Computed values

| crystal | system | method | remark | result |
|---|---|---|---|---|
| amorphous multicomponent oxide with In, Ga and Zn cations in a mole ratio of 3:2:1 | O atom (bonded to 1 Ga and 3 Zn; 3.34 Å from the defect) at an O vacancy (charge +2; the missing O was bonded to 1 In and 2 Ga; nearest metals Ga at 1.7 Å, In at 2.3 Å, Ga at 2.9 Å, Ga at 3.0 Å and In at 3.5 Å) | HSE06 on r²SCAN geometries | such values missed their lab check; a learned potential made the glass | ¹⁷O quadrupole coupling C_Q (eQV_zz/h) 3.87 MHz |
| amorphous gallium-zinc oxide (5:1 Ga:Zn) | O atom (bonded to 3 Ga; 2.39 Å from the defect) at interstitial H (charge +1; as a hydroxyl; nearest metals Ga at 2.3 Å, Ga at 2.4 Å, Ga at 2.7 Å, Ga at 2.9 Å and Ga at 3.1 Å) | LAK on r²SCAN geometries | such values missed their lab check; a learned potential made the glass | ¹⁷O quadrupole coupling C_Q (eQV_zz/h) 5.64 MHz |
| am-Ga2O3 | O atom (bonded to 3 Ga; 3.82 Å from the defect) at interstitial H (charge +1; as a hydroxyl; nearest metals Ga at 2.4 Å, Ga at 2.5 Å, Ga at 2.7 Å, Ga at 3.0 Å and Ga at 3.5 Å) | r2SCAN | such values missed their lab check; a learned potential made the glass; includes a lasting rearrangement of the glass | ¹⁷O quadrupole coupling C_Q (eQV_zz/h) 3.50 MHz; asymmetry parameter of the nuclear quadrupole interaction 0.44 |
| amorphous indium-zinc oxide (1:3 In:Zn) | O atom (bonded to 4 Zn; 3.81 Å from the defect) at an O vacancy (charge 0; the missing O was bonded to 2 In and 2 Zn; nearest metals Zn at 1.8 Å, In at 2.2 Å, In at 2.2 Å, Zn at 2.4 Å and Zn at 3.1 Å) | r2SCAN | such values missed their lab check; a learned potential made the glass; it may ionize in a larger cell | ¹⁷O quadrupole coupling C_Q (eQV_zz/h) -1.81 MHz; asymmetry parameter of the nuclear quadrupole interaction 0.45 |
| amorphous indium-gallium oxide (2:1 In:Ga) | O atom (bonded to 3 In and 1 Ga; 2.70 Å from the defect) at interstitial H (charge +1; as a hydroxyl; nearest metals In at 2.5 Å, In at 2.5 Å, In at 2.6 Å, In at 2.9 Å and Ga at 3.0 Å) | r2SCAN | such values missed their lab check; a learned potential made the glass; the sign means little, as η is near 1 | ¹⁷O quadrupole coupling C_Q (eQV_zz/h) -2.30 MHz; asymmetry parameter of the nuclear quadrupole interaction 1 |
| amorphous multicomponent oxide with In, Ga and Zn cations in a mole ratio of 1:4:1 | O atom (bonded to 2 Ga and 1 Zn; 4.00 Å from the defect) at an O vacancy (charge 0; the missing O was bonded to 1 In, 1 Ga and 1 Zn; nearest metals Ga at 1.5 Å, In at 1.6 Å, Zn at 2.2 Å, Ga at 3.3 Å and Ga at 3.6 Å) | r2SCAN | such values missed their lab check; a learned potential made the glass | ¹⁷O quadrupole coupling C_Q (eQV_zz/h) 4.39 MHz; asymmetry parameter of the nuclear quadrupole interaction 0.89 |
| amorphous multicomponent oxide with In, Ga and Zn cations in a mole ratio of 1:2:1 | O atom (bonded to 1 In, 2 Ga and 1 Zn at 1.89 to 2.35 Å), defect-free, quenched sample 8 | r²SCAN with semicore states | such values missed their lab check; a learned potential made the glass | ¹⁷O quadrupole coupling C_Q (eQV_zz/h) 3.39 MHz |
| amorphous In-Ga oxide (In:Ga = 1:2) | O atom (bonded to 3 Ga; 3.10 Å from the defect) at interstitial H (charge -1; as H on metal; nearest metals In at 1.8 Å, Ga at 2.3 Å, Ga at 2.5 Å, In at 3.0 Å and In at 3.1 Å) | r2SCAN | such values missed their lab check; a learned potential made the glass; usually not the lowest form at this charge | ¹⁷O quadrupole coupling C_Q (eQV_zz/h) 4.33 MHz; asymmetry parameter of the nuclear quadrupole interaction 0.59 |
| amorphous multicomponent oxide with In, Ga and Zn cations in a mole ratio of 3:1:1 | O atom (bonded to 4 In; 3.52 Å from the defect) at interstitial H (charge -1; as a hydroxyl; nearest metals Ga at 2.6 Å, Ga at 2.7 Å, In at 2.7 Å, In at 2.8 Å and In at 3.2 Å) | LAK on r²SCAN geometries | such values missed their lab check; a learned potential made the glass; metals trap two of the electrons, and in HSE06 such forms are almost never as stable as charge +1 | ¹⁷O quadrupole coupling C_Q (eQV_zz/h) 2.53 MHz |
| amorphous indium-zinc oxide (2:1 In:Zn) | O atom (bonded to 3 In and 1 Zn; 3.28 Å from the defect) at interstitial H (charge +1; as a hydroxyl; nearest metals Zn at 2.4 Å, In at 2.6 Å, In at 2.8 Å, In at 2.9 Å and In at 3.0 Å) | r2SCAN | such values missed their lab check; a learned potential made the glass; the structure isn't a minimum in HSE06 | ¹⁷O quadrupole coupling C_Q (eQV_zz/h) 3.31 MHz; asymmetry parameter of the nuclear quadrupole interaction 0.79 |
| amorphous gallium-zinc oxide (1:2 Ga:Zn) | O atom (bonded to 2 Ga and 1 Zn at 1.83 to 2.03 Å) (the higher in coupling of 2 such), defect-free, quenched sample 6 | LAK on r²SCAN geometries | such values missed their lab check; a learned potential made the glass | ¹⁷O quadrupole coupling C_Q (eQV_zz/h) 5.53 MHz |
| amorphous gallium-zinc oxide (1:1 Ga:Zn) | O atom (bonded to 2 Ga and 1 Zn; 3.94 Å from the defect) at interstitial H (charge +1; as a hydroxyl; nearest metals Zn at 2.2 Å, Ga at 2.3 Å, Zn at 2.4 Å, Zn at 2.6 Å and Ga at 2.6 Å) | HSE06 on r²SCAN geometries | such values missed their lab check; a learned potential made the glass | ¹⁷O quadrupole coupling C_Q (eQV_zz/h) 4.82 MHz |
| amorphous multicomponent oxide with In, Ga and Zn cations in a mole ratio of 2:3:1 | O atom (bonded to 2 In, 1 Ga and 1 Zn at 2.02 to 2.21 Å), defect-free, quenched sample 3 | r²SCAN with semicore states | such values missed their lab check; a learned potential made the glass | ¹⁷O quadrupole coupling C_Q (eQV_zz/h) -2.10 MHz |
| amorphous multicomponent oxide with In, Ga and Zn cations in a mole ratio of 1:3:6 | O atom (bonded to 1 Ga and 3 Zn at 1.86 to 2.07 Å), defect-free, quenched sample 6 | LAK on r²SCAN geometries | such values missed their lab check; a learned potential made the glass | ¹⁷O quadrupole coupling C_Q (eQV_zz/h) -2.01 MHz |
| amorphous gallium-zinc oxide (2:1 Ga:Zn) | O atom (of a hydroxyl; neighbours Ga at 1.94 Å (which has 4 O), Zn at 2.11 Å (4 O), Zn at 2.14 Å (4 O); H at 0.974 Å; 0.97 Å from the defect) at interstitial H (charge +1; as a hydroxyl; nearest metals Ga at 2.4 Å, Zn at 2.5 Å, Zn at 2.6 Å, Ga at 2.8 Å and Ga at 3.1 Å) | HSE06 on r²SCAN geometries | such values missed their lab check; a learned potential made the glass | ¹⁷O quadrupole coupling C_Q (eQV_zz/h) -5.43 MHz; asymmetry parameter of the nuclear quadrupole interaction 0.51 |
| amorphous indium-gallium oxide (1:5 In:Ga) | O atom (bonded to 2 In and 2 Ga at 1.88 to 2.42 Å), defect-free, quenched sample 6 | LAK on r²SCAN geometries | such values missed their lab check; a learned potential made the glass | ¹⁷O quadrupole coupling C_Q (eQV_zz/h) 3.37 MHz |